When ScBr2I (C2/m) (at 2 GPa) is calculated with r2SCAN+D3(BJ), the lowest optical phonon at the zone centre (negative if imaginary) is 51.11 cm⁻¹.
We ran PET-OMAD-S (machine-learned potential) on Y2ZnSb (Amm2) and found that its energy of formation is -0.76 eV/atom.
When SnSi3 (P3m1) is calculated with DFT-PBEsol, the volume is 23.2 Å³/atom.
When Ag2MgSiTe4 (I-42m) is calculated with DFT-r2SCAN, the mean electron mass is 0.15 m_e.
When InAgAt4 (I-4) (+1.6% biaxial strain in the (001) plane, other dimensions held) is calculated with DFT-PBEsol (remark: without LO-TO splitting), the top optical phonon is 150 cm-1.
When Pt3Pd3Ag3InGa2 (Cmm2) is calculated with DFT-r2SCAN, the energy of formation is -0.39 eV/atom.
When InZn3AgS5 (P1) is calculated with DFT-r2SCAN, the computed smallest direct gap is 1.740 eV.
We ran DFT (LDA) on AlInAsSb (P2221) and found that its energy of formation is -0.19 eV/atom.